Q: What does r2SCAN+rVV10 give for the (1 0 -2) Cd2 I3 Mg1 P1 surface (space group Pm, #6)?
A: The γ$_{surf}$ is 0.31 J m-2.

Task: estimate the r2SCAN result for the (0001) C2 Sc2 V1 surface (space group P-3m1, #164).
Answer: γ$_{surf}$ 1.28 J m-2

Q: What does r2SCAN give for the (310) surface of Li3AuCdAlAs3 (space group C2221)?
A: The γ$_{surf}$ is 0.54 J m-2.

Task: estimate the r2SCAN+rVV10 result for the (10-11) Bi3 Pb4 surface (space group R-3, #148).
Answer: γ$_{surf}$ 0.45 J m-2

Task: estimate the PBEsol result for the (1 5 0) Hf2 N3 Sc1 surface (space group Immm, #71).
Answer: γ$_{surf}$ 2.07 J m-2

Task: estimate the r2SCAN result for the (0001) phenakite-type Be$_2$GeO$_4$ surface.
Answer: γ$_{surf}$ 1.41 J m-2

Q: What does r2SCAN give for the (1 0 1) Ba2 Bi1 O6 Pb1 surface (space group C2/m, #12)?
A: The γ$_{surf}$ is 0.67 J m-2.

Q: What does r2SCAN give for the (1 0 2) La2 Mo1 O6 surface (space group I-42m, #121)?
A: The γ$_{surf}$ is 0.66 J m-2.

Q: What does r2SCAN give for the (1 0 1) O11 V4 Zn1 surface (space group C2/m, #12)?
A: The γ$_{surf}$ is 0.37 J m-2.

Q: What does r2SCAN give for the (1 0 0) ordered CdTe$_{0.5}$S$_{0.5}$ surface (space group P-4m2, #115)?
A: The γ$_{surf}$ is 0.33 J m-2.

Q: What does PBEsol give for the (1 1 0) In1 Sc2 Ti2 W1 surface (space group P4/mmm, #123)?
A: The γ$_{surf}$ is 1.63 J m-2.

Q: What does r2SCAN+rVV10 give for the (1 0 -2) Ba2 Cd1 Te4 surface (space group Pc, #7)?
A: The γ$_{surf}$ is 0.45 J m-2.